DFT results

Q: What does LDA give for tetradymite (Te2Bi2S)?
A: The formation energy from the elements is -0.30 eV/atom.

Task: estimate the LDA result for Hf2V2C3N in Pmmm.
Answer: formation energy from the elements -0.87 eV/atom

Q: What does rev-vdW-DF2 give for Cu2CdGeTe2Se2 in Fmm2?
A: The formation energy from the elements is -0.19 eV/atom.

Q: What does PET-OMAD-S (machine-learned potential) give for ScAgTe2 in P-421m?
A: The formation energy from the elements is -0.79 eV/atom.

Task: estimate the mBEEF result for HfZr2TiN4 in Pmm2 (remark: doubtful: it includes the strain energy of another functional's geometry).
Answer: formation energy from the elements -1.81 eV/atom

Task: estimate the PET-OMat-S (machine-learned potential) result for RbNaAsH in P3m1.
Answer: formation energy from the elements -0.33 eV/atom

Q: What does RPA@r2SCAN give for K2GaInO4 in P2/m?
A: The formation energy from the elements is -1.87 eV/atom.

Task: estimate the r²SCAN result for Ta2ZrGe6 in C222.
Answer: formation energy from the elements -0.31 eV/atom